DFT results

Mo Σ5 (001) twist GB (bcc) with Ar, one segregated atom for every 0.99 nm² of boundary
functional: RPBE
remark: only its sign in r2SCAN was checked against measurements
effect of solute on work of separation, per solute atom, Rice-Wang (positive = cohesion-enhancing, negative = embrittling), ground-state solute site on either fracture surface: -6.95 eV

antipolar Pbca phase of Hf0.5Zr0.5O2 with Si and Ce substituted on 6.25% and 6.25% of the cation sites, respectively, fully relaxed, single Hf14Zr14Si2Ce2O64 SQS
functional: LDA
remark: not checked against measurements
energy above the polar orthorhombic phase (Pca2_1): 12.9 meV per formula unit

amorphous Al2O3 on an amorphous InGaZn4O7 substrate, O atom (bonded to 1 Al at 1.88 Å, 1 Ga at 1.90 Å and 2 Zn at 2.01 to 2.06 Å; 0.2 Å into the amorphous Al2O3 from the interface) in a stack
functional: HSE06 ΔSCF
remark: atoms' shifts narrowly missed their lab check; one small model of the interface
ΔE_B(O 1s) referenced to the average line position inside the a-Al2O3 layer: 0.43 eV

ferroelectric lithium tantalate, Bi_Ta
functional: r2SCAN
remark: this charge state isn't settled
nearest-neighbour distance d_NN of Bi (neighbour: O), charge +2: 2.04 Å
off-center displacement of Bi (charge state +2): 0.15 Å
nearest-neighbour distance d_NN of Bi (neighbour: O), charge +1: 2.04 Å
off-center displacement of Bi (charge state +1): 0.12 Å